Simulation summary

Crystal  Symmetry  Case  Theory  Remark  Result  lab value
Pt$_{6}$Ge$_{2}$Si  P$\bar{6}$2m  -  WC  -  N(E) within ~0.2 eV of E$_{F}$ 0.206 states/eV per atom  -
ordered Hf$_{0.4}$Zr$_{0.6}$C  R$\bar{3}$m  -  RPBE  -  N(E) within ~0.2 eV of E$_{F}$ 0.147 states/eV per atom  -
copper(I) gallium oxide  I4mm  at 16 GPa  r²SCAN+D3(BJ)-ATM  doubtful: the average over energy may be far from the value at the Fermi level itself, and can even change the other way  N(E) within ~0.2 eV of E$_{F}$ 0.238 states/eV per atom  -
NiAs-type AlAs  P63/mmc  -  r²SCAN  -  N(E) within ~0.2 eV of E$_{F}$ 0.156 states/eV per atom; average v$_{F}$ 7.050 10⁵ m/s; Hill-averaged shear modulus G$_{H}$ 38.53 GPa; Young's modulus E in the Hill approximation 101.6 GPa; energy relative to the Pa$\bar{3}$ phase 139.4 meV/atom; Poisson's ratio from the Hill-averaged bulk and shear moduli 0.319  AlAs (F-43m): shear modulus = 42.4 GPa, Young's modulus = 116 GPa; AlAs (zincblende, F-43m): Poisson's ratio = 0.26
ZrSi$_{2}$Ge$_{3}$  I$\bar{4}$m2  -  PBE  -  N(E) within ~0.2 eV of E$_{F}$ 0.420 states/eV per atom  -
TiMoNb$_{3}$Ru$_{5}$  Pm  +2% uniaxial strain along [100]  r²SCAN  -  N(E) within ~0.2 eV of E$_{F}$ 0.662 states/eV per atom  -
Sn$_{2}$SbAuTe$_{5}$  P3m1  on the lattice of Ge2SbAuTe5  PBE  -  N(E) within ~0.2 eV of E$_{F}$ 0.446 states/eV per atom  -
PbSi$_{5}$  P3m1  -1.2% uniaxial strain along [0001]  PBE  -  N(E) within ~0.2 eV of E$_{F}$ 0.136 states/eV per atom  -
PtLiSi  F$\bar{4}$3m  -  r²SCAN  -  N(E) within ~0.2 eV of E$_{F}$ 0.420 states/eV per atom; average v$_{F}$ 8.712 10⁵ m/s  -
TiPtNi$_{2}$Si$_{4}$  Pm  at 10 GPa  LDA  -  N(E) within ~0.2 eV of E$_{F}$ 0.529 states/eV per atom  -
Mn$_{5}$FeSn$_{2}$  Amm2  +1% uniaxial strain along [010]  PBEsol  -  N(E) within ~0.2 eV of E$_{F}$ 0.803 states/eV per atom; spin polarisation in the vicinity of the Fermi level 20.05 %; highest spin magnetic moment among all atomic sites 1.638 μB; strain energy per atom 0.824 meV/atom; applied uniaxial stress (σ > 0 for tension) 1.989 GPa  -
cubic perovskite LaNiO$_{3}$  -  -  r²SCAN  -  N(E) within ~0.2 eV of E$_{F}$ 0.235 states/eV per atom  -
ordered PdNiGe$_{0.5}$Si$_{1.5}$  Pm  -  PBE  -  N(E) within ~0.2 eV of E$_{F}$ 0.283 states/eV per atom  -
MoReSe4  -  sheet, on the lattice of MoReS4  PBEsol  -  N(E) within ~0.2 eV of E$_{F}$ 0.386 states/eV per atom  -
D023 ZrAl3  I4/mmm  at 5 GPa  LDA  -  N(E) within ~0.2 eV of E$_{F}$ 0.255 states/eV per atom  -
Mo$_{3}$CrN$_{4}$  P2/m  +3% biaxial strain in the (001) plane  PBEsol  doubtful  N(E) within ~0.2 eV of E$_{F}$ 0.549 states/eV per atom; strain energy per atom 34.57 meV/atom; ⟨σ$_{∥}$⟩ (tension positive) 18.83 GPa  -
delta-niobium(III) nitride  -  on the lattice of ZrN  PBE+SOC  -  N(E) within ~0.2 eV of E$_{F}$ 0.536 states/eV per atom  -
ordered PtGe$_{0.5}$Si$_{0.5}$  Pmc2$_{1}$  -  PBEsol  -  N(E) within ~0.2 eV of E$_{F}$ 0.232 states/eV per atom  -
ZrZn$_{3}$  Pm$\bar{3}$m  -  PBEsol  -  N(E) within ~0.2 eV of E$_{F}$ 0.652 states/eV per atom; average v$_{F}$ 4.225 10⁵ m/s; Hill-averaged shear modulus G$_{H}$ 51.99 GPa; Young's modulus E in the Hill approximation 134.7 GPa; elastic modulus C$_{11}$ 146.9 GPa; elastic modulus C$_{12}$ 90.88 GPa  -
Cu$_{2}$TlSe$_{2}$  I4/mmm  -1.2% biaxial strain in the (100) plane  PBEsol  -  N(E) within ~0.2 eV of E$_{F}$ 0.459 states/eV per atom; strain energy per atom 1.549 meV/atom; ⟨σ$_{∥}$⟩ (tension positive) -0.919 GPa  -
GaTa  P6$_{3}$/mmc  -  PBE  doubtful  N(E) within ~0.2 eV of E$_{F}$ 0.278 states/eV per atom  -
Co$_{3}$Au  Pm$\bar{3}$m  +4.5% uniaxial strain along [111], other dimensions held  PBE  -  N(E) within ~0.2 eV of E$_{F}$ 1.049 states/eV per atom; average v$_{F}$ 3.230 10⁵ m/s; spin polarisation in the vicinity of the Fermi level -73.63 %; highest spin magnetic moment among all atomic sites 1.797 μB  -
Hf$_{2}$CoRu$_{3}$Si$_{4}$  C222  on the lattice of Hf2CoNi3Si4  PBE  -  N(E) within ~0.2 eV of E$_{F}$ 0.605 states/eV per atom  -
LiTl$_{3}$Ga$_{3}$Bi  P4mm  +3.6% shear strain between [110] and [001]  revPBE+D3(BJ)  -  N(E) within ~0.2 eV of E$_{F}$ 0.261 states/eV per atom  -
Au$_{6}$CTe  P$\bar{6}$m2  -  PBE  -  N(E) within ~0.2 eV of E$_{F}$ 0.396 states/eV per atom  -
copper  Fm$\bar{3}$m  +1% biaxial strain in the (001) plane  PBE  doubtful: the differences between the cells may be largely numerical noise or rounding  N(E) within ~0.2 eV of E$_{F}$ 0.306 states/eV per atom  -
TaNbN2  Pmm2  +2% biaxial strain in the (010) plane  revPBE  doubtful  N(E) within ~0.2 eV of E$_{F}$ 0.051 states/eV per atom  -
TaNbCN  P3m1  +1% uniaxial strain along [1-100], other dimensions held  PBE  -  N(E) within ~0.2 eV of E$_{F}$ 0.529 states/eV per atom; average v$_{F}$ 3.622 10⁵ m/s; strain energy per atom 1.763 meV/atom; applied uniaxial stress (σ > 0 for tension) 5.222 GPa  -
TiPdGe  P-62m  -1% uniaxial strain along [11-20]  AM05  -  N(E) within ~0.2 eV of E$_{F}$ 0.497 states/eV per atom  -
Ta2VMoP4  Pm  -  r²SCAN  -  N(E) within ~0.2 eV of E$_{F}$ 0.359 states/eV per atom  -
ordered Ta$_{0.75}$Nb$_{0.25}$C  C2/m  -0.5% uniaxial strain along [001]  PBEsol  -  N(E) within ~0.2 eV of E$_{F}$ 0.332 states/eV per atom  -
LiY$_{6}$Ag  P$\bar{6}$m2  -  PBE+SOC  -  N(E) within ~0.2 eV of E$_{F}$ 1.578 states/eV per atom  -